MACE-MPA-0 (machine-learned potential) run on tetragonal La2P (space group I4/mmm, #139) finished: bulk modulus = 64 GPa
HSE06 run on wurtzstannite Cu2HgGeS4, (010) biaxial strain, ε = +1.5% finished: calculated band gap = 1.21 eV [experiment: unstrained Cu2HgGeS4 (high-temperature orthorhombic, Pmn21): band gap 1.6 eV]